DFT results

Crystal; Case; Functional; Remark; Result
reaction Ru(CH3C(O)CHC(CH2)O)(acac)2* → Ru(acac)2* + CH3C(O)CHC(CH2)O* on Al/Ru-terminated RuAl(110); acac: acetylacetonate; RPBE//rev-vdW-DF2; this method puts whole depositions too far uphill; energy change of the surface reaction, each species adsorbed on its own -0.42 eV
the reaction Al(CH3CH(CH2)CH3)Br* → AlBr* + CH3CH(CH2)CH3* on Al-terminated D023-ZrAl3(110); -; optB88-vdW//rev-vdW-DF2; this method puts whole depositions too far uphill; energy change of the surface reaction, each species adsorbed on its own 0.43 eV
amorphous SiO2 of ordinary density, built by bond switching; reaction Si-O + HBr → Si-Br + H-O of one molecule with one Si-O bond, at one 1.64 Å bond picked for a low transition state, with the attacked Si bonded to 4 O, and the leaving O to 2 Si at an angle of 113° to the bond; PBE0-D3(BJ) on r²SCAN+rVV10 geometries; "the same calculation in r2SCAN+rVV10 missed its lab check on reaction energies; the glass is a bond-switching model"; ΔE_rxn (vs. free molecule + empty glass, negative = favourable) 0.45 eV
dissociation CH3CH2I* → C2H5* + I* on the Mo(110) surface precovered with 1.1 toluene molecules per nm²; periodic surface cell of 1.75 square nanometres; rev-vdW-DF2; not checked against measurements; energy change of the surface reaction, each species adsorbed on its own -2.11 eV
breakdown of CHCCCO already adsorbed on iridium (100) into CHCC* and CO*; -; optB88-vdW//rev-vdW-DF2; not checked against measurements; energy change of the surface reaction, each species adsorbed on its own -0.72 eV
bond cleavage in SiI2OCH3* to yield CH3O* and SiI2* on the Si-terminated HfSi(210) slab (bulk cell with b < c < a); -; optB88-vdW//rev-vdW-DF2; not checked against measurements; energy change of the surface reaction, each species adsorbed on its own -0.10 eV
reaction AlH(iPr-amd)* → AlH* + iPr-amd* on Al/Cu-terminated η2-CuAl(001) (axes b < c < a); iPr-amd: N,N'-diisopropylacetamidinate; optB88-vdW//rev-vdW-DF2; this method puts whole depositions too far uphill; energy change of the surface reaction, each species adsorbed on its own 0.11 eV
elementary step C2* → 2C* on the (100) facet of Rh; -; r²SCAN+rVV10//rev-vdW-DF2; not checked against measurements; energy change of the surface reaction, each species adsorbed on its own -2.01 eV
clean Ge(001)-(2×1); "reaction SnCl2(g) → SnCl2* (addition to dangling bonds; the Sn atom bridges the two sites) at the two atoms of one dimer (bare Ge and bare Ge), 2.56 nm² simulation cell"; RPBE//r²SCAN+rVV10; not checked against measurements; reaction energy from separated reactants to product -0.28 eV
reaction Al(dmap)(CH3)2* → Al(CH3)2* + dmap* on Al/Cu-terminated θ-CuAl2(101); dmap: 1-dimethylamino-2-propoxide; RPBE//rev-vdW-DF2; this method puts whole depositions too far uphill; energy change of the surface reaction, each species adsorbed on its own 0.30 eV
the reaction SiClN(C(CH3)(NCH3))(CH3)* → SiN(C(CH3)(NCH3))(CH3)* + Cl* on Ni/Si-terminated NiSi(010) (axes b < a < c); -; optB88-vdW//rev-vdW-DF2; not checked against measurements; energy change of the surface reaction, each species adsorbed on its own -0.04 eV
the reaction HfCp2N* → HfCpN* + (Cp)* on Hf/N-terminated HfN(100); -; RPBE//rev-vdW-DF2; "this method puts whole depositions too far uphill; an adsorbate's ring lies on the surface, and has nearly left its metal"; energy change of the surface reaction, each species adsorbed on its own -0.19 eV
splitting of SiH3OC(CH3)(CHC(CH3)(O))* on Ru(10-11) into co-product adsorbates acetylacetonate (acac*) and SiH3*; acac: acetylacetonate; RPBE//rev-vdW-DF2; "not checked against measurements; a lower, chelated state may have been missed"; energy change of the surface reaction, each species adsorbed on its own -2.27 eV
the reaction Ni(CH2CHCH2)2* + O* → Ni(CH2CHCH2)* + CH2CHCH2O* on Ni(111); -; RPBE//rev-vdW-DF2; this method puts whole depositions too far uphill; energy change of the surface reaction, each species adsorbed on its own 0.03 eV
amorphous ZrSiO4; reaction Si-O + NH3 → Si-NH2 + H-O of one molecule with one Si-O bond, at one 1.68 Å bond picked as typical, with the attacked Si bonded to 4 O, and the leaving O to 2 Si and 1 Zr at angles of 87° and 123° to the bond; rev-vdW-DF2 on r²SCAN+rVV10 geometries; "the same calculation in r2SCAN+rVV10 missed its lab check on reaction energies; a learned potential made the glass; other bonds change too; the search is unsure in glasses with a metal"; ΔE_rxn (vs. free molecule + empty glass, negative = favourable) 0.94 eV
elementary step Al(C2H5)3Cl* + * → Al(C2H5)3* + Cl* on NiAl(100) with Al termination; -; r²SCAN+rVV10//rev-vdW-DF2; this method puts whole depositions too far uphill; energy change of the surface reaction, each species adsorbed on its own -0.16 eV
dissociation of adsorbed SiI3CH3 into adsorbed CH3 and SiI3 on Si-terminated ZrSi2(021) (lattice parameters c < a < b); -; optB88-vdW//rev-vdW-DF2; not checked against measurements; energy change of the surface reaction, each species adsorbed on its own -1.09 eV
surface reaction Si2H6(ads) → 2 SiH3(ads) on Co/Si-terminated CoSi(100) with 4.3 PF3 per nm² coadsorbed; periodic surface cell of 1.17 square nanometres; RPBE//rev-vdW-DF2; not checked against measurements; energy change of the surface reaction, each species adsorbed on its own -0.21 eV
reaction Ni(EtCp)* + H* → Ni* + EtCpH* on Al-terminated Ni2Al3(10-11); EtCpH: 1-ethylcyclopentadiene; RPBE//rev-vdW-DF2; this method puts whole depositions too far uphill; energy change of the surface reaction, each species adsorbed on its own 1.14 eV
Si0.5Ge0.5(100)-(2×1):F (one F per dimer atom); etch step H(g) → H (on the site's neighbour Si), with the surface's Ge-Si parted (the first reaction of H• near the Si-Si back bond of (*GeF)(*Si)2SiF), near the site: one Si that starts bonded to Si at 2.35, Ge at 2.40, Ge at 2.40 and Ge at 2.40 Å, 1.22 nm² cell; HSE06-D3(BJ)//r²SCAN+rVV10; "not checked against measurements; one random arrangement of the alloy"; product energy relative to the separated reactants -1.10 eV
the reaction W(CH2)(CH3)5* → W(CH3)5* + CH2* on W(110); -; optB88-vdW//rev-vdW-DF2; this method puts whole depositions too far uphill; energy change of the surface reaction, each species adsorbed on its own -1.44 eV
breakdown of CHCCHCHO already adsorbed on platinum (111) into CCHCHO* and CH*; -; RPBE//rev-vdW-DF2; not checked against measurements; energy change of the surface reaction, each species adsorbed on its own -0.74 eV
unpassivated Cu(111) surface; "reaction AlMe2* → AlMe* + Me* (further dissociation; following AlMe3 → AlMe2* + Me*; the grafted Al is bonded to three Cu of the surface), 0.88 nm² simulation cell"; RPBE//r²SCAN+rVV10; not checked against measurements; reaction energy (negative = exothermic) 0.49 eV
SiHCl3(ads) → SiHCl2(ads) + Cl(ads) on TiSi2(111) (C54 phase, Si termination, Si precoverage 8.8 nm⁻²); periodic surface cell of 1.36 square nanometres; optB88-vdW//rev-vdW-DF2; not checked against measurements; energy change of the surface reaction, each species adsorbed on its own -0.43 eV